Calculated properties

cubic AlOs (Pm-3m, no. 221), Hf replacing Os (Hf_Os), rich limits from the elemental reference phases or the onset of spontaneous vacancy formation, neglecting secondary compound phases | RPBE on r2SCAN geometries (remark: not checked against measurements) | Hf impurity formation energy in the Os-rich limit, referenced to bulk Hf 0.09 eV | Hf impurity formation energy in the Al-rich limit, referenced to bulk Hf -0.64 eV
amorphous indium gallium oxide with an atomic In:Ga ratio of 1:5, O atom (bonded to 1 In and 2 Ga; 2.60 Å from the defect) at an O vacancy holding one H (charge -1; as H on metal; the missing O was bonded to 1 In and 2 Ga; nearest metals Ga at 1.7 Å, In at 1.8 Å, Ga at 2.2 Å, Ga at 3.2 Å and Ga at 3.3 Å) | r2SCAN meta-GGA (remark: not checked against measurements; a learned potential made the glass; metals trap two of the electrons, and in HSE06 such forms are almost never as stable as charge +1; without the cell's charged background, about 0.2 eV higher per unit of positive charge; with the core hole its sign may differ) | O 1s BE shift (initial state only) vs. mean O BE of the defect-free film 0.12 eV | O 1s binding energy shift without final-state effects, relative to the same atom in the absence of the defect -0.09 eV
perovskite BaTiO3 with 2 Nd for Ba and 2 Al for Ti in 8 formula units, one quasi-random cell, stress-free | r2SCAN+rVV10 (remark: not checked against measurements) | energy of formation from the perovskites, 0.75 BaTiO3 + 0.25 NdAlO3 184.7 meV per formula unit
a parallel bilayer of H-WTe2 on GaS in AbbA CaC stacking, sites lettered from the bottom, anions in capitals, strained to a common lattice | optB86b-vdW (remark: not checked against measurements) | VBM relative to the vacuum level above -4.908 eV | E_CBM w.r.t. the vacuum above the top surface -3.878 eV
alpha-quartz SiO2, C replacing O complexed with Ge replacing Si (C_O–Ge_Si), lowest-energy structure taken separately for each charge | HSE06 hybrid DFT (remark: the supercell may bias an open shell's anisotropy; not checked against measurements) | dΔE_f/dε for (001) in-plane biaxial strain (positive in tension), q = -1, ε_F = 0 at the VBM -51 meV/% | minimum ∂E_form/∂ε over orientations, uniaxial tension along [100] with lateral relaxation, charge state -1, Fermi level at E_v -42 meV/% | maximum strain derivative of the defect formation energy over orientations, uniaxial tension along [100], charge state -1, Fermi level at the VBM -15 meV/%
O vacancy near the amorphous SiO2/β-Ga2O3(010) interface, site with 3 Ga nearest neighbours, 0.9 Å into β-Ga2O3 from interface 1 | HSE06 hybrid DFT (remark: one site in one model) | M_tot (spin) for charge state +2 0.00 Bohr magnetons | closest Ga–Ga distance across the vacancy at charge +2 4.05 Å
non-crystalline In–Ga–Zn oxide with [In]:[Ga]:[Zn] = 1:4:1, 12 In atoms, undefected host, quenched structure no. 3 | r2SCAN meta-GGA (remark: such values missed their lab check, which had only other elements; a learned potential made the glass) | absolute indium-115 quadrupolar coupling C_Q averaged over all indium atoms 207 MHz | mean absolute ¹¹⁵In C_Q of the 8 InO5 sites 245 MHz | mean absolute ¹¹⁵In C_Q of the 4 InO6 sites 132 MHz
tetragonal HfSiO4 (I41/amd, no. 141), P replacing Si complexed with P replacing Si (P_Si–P_Si), lowest-energy structure taken separately for each charge | DD-r2SCAN (remark: the pair may not be bound; not checked against measurements) | charge-state +2 relaxation volume, Fermi level pinned to the valence band edge -3.0 Å3 | charge-state +2 relaxation volume, Fermi level pinned to the conduction band edge 4.8 Å3 | dΔE_f/dε for (001) in-plane biaxial strain (positive in tension), q = +2, ε_F = 0 at the VBM -9 meV/% | minimum ∂E_form/∂ε over orientations, uniaxial tension along [100] with lateral relaxation, charge state +2, Fermi level at E_v -5 meV/% | maximum strain derivative of the defect formation energy over orientations, uniaxial tension along [100], charge state +2, Fermi level at the VBM -3 meV/%
non-crystalline In–Ga–Zn oxide with [In]:[Ga]:[Zn] = 3:2:1, hydroxyl's H at interstitial H (charge -1; with two electrons trapped on metals) | HSE06 on r2SCAN geometries (remark: such values missed their lab check, which had only other elements; a learned potential made the glass; most sites may ionize in a larger cell; some sites aren't minima in HSE06; some sites include a lasting rearrangement of the glass; most sites are probably less stable than at charge +1) | mean abs(C_Q) of ²H over 3 sites where the attached O is coordinated by 3 In 0.259 MHz | average absolute value of C_Q(²H) across the 6 O–H sites whose O has 1 In and 1 Ga bonded neighbors 0.251 MHz | size of the quadrupole coupling C_Q of ²H (mean over the 3 sites where its O is bonded to 1 In, 1 Ga and 1 Zn) 0.245 MHz
bare (10-10) face of GaN, C atom (in C2H5; bonded to 3 H and C; 2.7 Å above the adsorbate-free surface's top heavy atom) of reacted AlEt3 (split into C2H5Al (on Ga and N) and 2 × C2H5 (on Ga)), at a coverage of 1.01/nm² | r2SCAN ΔSCF on r2SCAN+rVV10 geometries (remark: its lab check passed, but had no case like this; other products may be lower) | BE(C 1s) relative to E_vac of the surface prior to adsorption (single-line experimental calibration) 289.26 eV
the reaction CHCHCHCHCH* + O* → CHCHCCHCH* + OH* on Ir(100) | harmonic transition-state theory on rev-vdW-DF2 (remark: this method missed its lab check on barriers; a lower path, on which other bonds change too, may exist) | log10(k_f/s⁻¹) at 200 °C, per site at unit coverages -1.1 | log10(k_f/s⁻¹) at 300 °C, per site at unit coverages 1.4 | log10(k_f/s⁻¹) at 400 °C, per site at unit coverages 3.1 | log10 of the reverse rate coefficient in s⁻¹ per surface site at 300 °C, for unit coverages of the reacting species -6.3
GaSb(110) surface without adsorbates, reaction AsH2C(CH3)3(g) → AsH2* + C(CH3)3* (dissociative adsorption; AsH2 goes to the Ga atom and C(CH3)3 to the Sb atom) at two bonded surface atoms (bare Ga and bare Sb), 1.58 nm² slab cell | ωB97M-V//r2SCAN+rVV10 (remark: not checked against measurements) | adsorption energy before reaction (negative if bound) -1.04 eV | energy of reaction, from isolated reactants to product -1.09 eV
CH3CHCHC* dissociation to CH3CCHC* + H* on the CoSi2(110) surface exposing both Co and Si | optB88-vdW//rev-vdW-DF2 (remark: not checked against measurements) | energy of reaction with all species adsorbed separately 0.06 eV
amorphous In-Ga-Zn oxide (In:Ga:Zn = 2:3:1), O atom (bonded to 2 In and 1 Ga; 2.72 Å from the defect) at an O vacancy (charge 0; the missing O was bonded to 2 In, 1 Ga and 1 Zn; nearest metals Zn at 1.4 Å, In at 1.8 Å, In at 2.3 Å, Ga at 2.7 Å and Ga at 3.8 Å) | r2SCAN meta-GGA (remark: such values missed their lab check; a learned potential made the glass) | ¹⁷O quadrupole coupling C_Q (eQV_zz/h) 3.98 MHz | η_Q 0.20
GaAs(110) surface without adsorbates, reaction AsH2C(CH3)3(g) → AsHC(CH3)3* + H* (dissociative adsorption; AsHC(CH3)3 goes to the Ga atom and H to the As atom) at two top atoms that face each other across a trough (bare Ga and bare As), 1.35 nm² slab cell | rev-vdW-DF2//r2SCAN+rVV10 (remark: not checked against measurements) | adsorption energy before reaction (negative if bound) -0.80 eV | energy of reaction, from isolated reactants to product -0.39 eV
gaseous SnMe2I, name: iododimethyltin | G0W0@ωB97X-D3(BJ)//ωB97X-D3(BJ) (remark: not checked against measurements) | binding energy of the occupied level numbered 1 from the HOMO, degenerate sets counted once 7.9 eV | binding energy of the occupied level numbered 2 from the HOMO, degenerate sets counted once 9.4 eV | binding energy of the occupied level numbered 3 from the HOMO, degenerate sets counted once 9.6 eV | binding energy of the occupied level numbered 4 from the HOMO, degenerate sets counted once 9.8 eV | binding energy of the occupied level numbered 5 from the HOMO, degenerate sets counted once 10.4 eV | binding energy of the occupied level numbered 6 from the HOMO, degenerate sets counted once 10.6 eV
amorphous gallium zinc oxide with an atomic Ga:Zn ratio of 5:1, Ga atom (bonded to 4 O; 3.22 Å from the defect) at interstitial H (charge -1; as H on metal; nearest metals Ga at 1.6 Å, Ga at 2.7 Å, Ga at 3.2 Å, Ga at 3.2 Å and Zn at 3.4 Å) | HSE06 on r2SCAN geometries (remark: such values missed their lab check; a learned potential made the glass; usually not the lowest form at this charge; includes a lasting rearrangement of the glass) | ⁷¹Ga quadrupole coupling C_Q (eQV_zz/h) 14.0 MHz
a shorted capacitor of polar (Pca21) ZrO2 (001) between Ti-ended TiN(111) electrodes, 8 cation planes thick, rock-salt TiN strained to fit the film, abrupt single-domain model, polarization counted from cubic fluorite, with 1/2 N added for each outermost cation at its top interface, polarized away from the top interface, planes counted from the interface that the polarization points away from | r2SCAN+rVV10 (remark: not checked against measurements) | DOS at the Fermi level in cation layer 7 0.096 per eV per cation | DOS at the Fermi level in cation layer 8 0.34 per eV per cation
amorphous Ga-Zn oxide (Ga:Zn = 2:1), O atom (bonded to 2 Ga and 2 Zn; 3.94 Å from the defect) at interstitial H (charge +1; as a hydroxyl; nearest metals Ga at 2.3 Å, Zn at 2.5 Å, Zn at 2.5 Å, Ga at 2.9 Å and Ga at 3.1 Å) | r2SCAN meta-GGA (remark: not checked against measurements; a learned potential made the glass; without the cell's charged background, about 0.2 eV higher per unit of positive charge; with the core hole its sign may differ) | O 1s BE shift (initial state only) vs. mean O BE of the defect-free film 0.46 eV | O 1s binding energy shift without final-state effects, relative to the same atom in the absence of the defect 0.09 eV
bare Ge(100), with buckled dimers (p(2×2)), reaction H2O → OH* + H* (dissociative adsorption), 1.28 nm² cell | rev-vdW-DF2//r2SCAN+rVV10 (remark: r2SCAN+rVV10 missed its lab check on barriers) | activation energy from the adsorbed state 0.75 eV | transition state energy with respect to the isolated reactants 0.27 eV | reverse activation barrier E_a(rev) 1.00 eV
amorphous ZrSiO4 with one added Ru atom, q = +4, E_F = E_g/2 above the VBM, average of the lowest-energy sites of all cells | r2SCAN+rVV10 on r2SCAN geometries (remark: not checked against measurements; a learned potential made the glass) | dissolution energy relative to bulk Ru 4.53 eV | solution energy with a gas-phase Ru atom as reference -2.14 eV
amorphous In-Zn oxide (In:Zn = 1:3), O atom (bonded to 1 In and 3 Zn; 3.64 Å from the defect) at interstitial H (charge -1; as a hydroxyl; nearest metals In at 2.6 Å, Zn at 2.7 Å, In at 2.7 Å, Zn at 2.9 Å and Zn at 2.9 Å) | r2SCAN meta-GGA (remark: such values missed their lab check; a learned potential made the glass; it may ionize in a larger cell; metals trap two of the electrons, and in HSE06 such forms are almost never as stable as charge +1; includes a lasting rearrangement of the glass) | ¹⁷O quadrupole coupling C_Q (eQV_zz/h) -2.30 MHz | η_Q 0.73
first intermediate in the aqueous cleavage of the Si-N bond of SiF3-N(CH3)2 (a cluster model of SiCN) by water, 3 further explicit waters, in pure water, associative path; at this point: adduct | ωB97M-V/SMD//B3LYP-D4 | Si-N Wiberg bond order (bond to the leaving group) 0.73 | IAO charge on the central Si atom 1.97 e | q_IAO(leaving N) -0.71 e | WBI of the newly formed Si–O bond 0.54
N3≡Si• + NH2 near the polar-face Si3N4/Al0.25Ga0.75N interface, Si3N4/Al0.25Ga0.75N interface #2 (N-polar, (000-1)), 1.0 Å on the amorphous Si3N4 side | r2SCAN meta-GGA (remark: one site in one model; this method missed its lab check) | N-H bond length, charge state 0 1.008 Å | ν̃_harm(N-H), charge state 0 3571 1/cm | anharmonic nitrogen-hydrogen stretching wavenumber, charge 0 3414 1/cm | harmonic N-D stretch wavenumber at charge state 0 2609 1/cm | ν_anh(N-D), charge 0 2525 1/cm